Calculated properties

compound & space group & system & theory & remark & electron work function [eV] & experimental value \\
\hline
Au4Al & R-3m & (10-11) surface, 5.1 Å film & PBEsol & - & 4.9 & - \\
NbWSn$_2$S$_8$ & Cm & atomically thin sheet, 2 layers & LDA & doubtful & 5.9 & - \\
CuPt-ordered InGaSb$_2$(11$\bar{2}$0) slab & - & 6.6 Å film & LDA & - & 4.8 & - \\
Ta2AsP & Imm2 & (010) surface, 5.1 Å film & PBEsol & - & 4.6 & - \\
CrSi2 & P6422 & (0001) surface, 12.7 Å film & PBEsol & doubtful & 4.3 & CrSi2 (P6222): work function 3.7 eV \\
SnGe & - & (100) slab, about 11 Å thick & PBE & - & 4.2 & - \\
W & - & (111) film, about 7 Å thick, with Ti for the outermost W & PBEsol & - & 3.4 & - \\
TiZrNTe$_2$ & - & atomically thin sheet & r2SCAN+D3(BJ) & doubtful & 4.5 & - \\